Computed values

Calculations on Mn5Si2O10 [P21/c] with r2SCAN+U yield a first-neighbor distance r(Si–O) of 1.63 Å and a first-neighbor distance r(Mn–O) of 1.87 Å.
With DFT-r2SCAN, we obtain for orthorhombic Ag3Pt7 [Amm2, no. 38] an interband ε2 averaged over 800–2500 nm of 71.
With r2SCAN+rVV10, we obtain for triclinic C26H40FeN2O2 [P-1, no. 2] an enthalpy of formation of -0.2 eV atom⁻¹.
Calculations on tetragonal RuCoNbSc [P4mm, no. 99] with DFT-r2SCAN (remark: metallic, and in good metals electrons carry most of the heat) yield a ratio of bulk modulus to shear modulus of 2.01, a compressional wave velocity of 5.77 km s⁻¹, a transverse acoustic velocity of 3.16 km s⁻¹, a Debye-averaged speed of sound of 3.52 km s⁻¹, a Debye temperature θD of 419 K and a minimum lattice thermal conductivity of 1.1 W/m-K.